DFT results

tetragonal Fe4Pd3Ni (space group I4/mmm); MGGAC; density of states within about 0.2 eV of the Fermi level 0.586 states/eV per atom; spin polarisation near the Fermi level -55.89 %; largest spin moment on one atom 3.143 μB